Calculated properties

[PW6B95-D3(BJ)//ωB97X-D3(BJ)] reactant complex (RC) for the insertion reaction PtCl₂(CO)₂ + SiCl₂ → Pt(SiCl₃)Cl(CO)₂ in the gas phase, total electron spin 0 (remark: not checked against measurements): H_rel (298 K, separated reactants as zero) = -35.9 kJ/mol